compound  space group  system  method  result
tetragonal TaRh2Zn  I4/mmm, #139  (100) surface plane, 6.1 Å film  WC  work function 4.32 eV
ZrS2  -  film, in (001) orientation,, about 13 Å thick, with Se for the outermost S  PBEsol  work function 5.50 eV
orthorhombic ZrTa2MoS8  Pmm2, #25  -  r2SCAN+rVV10  volume 20.0 Å³/atom
monoclinic GaTaO4  C2/m, #12  (110) surface plane, 10.8 Å film  SCAN  electron affinity 3.12 eV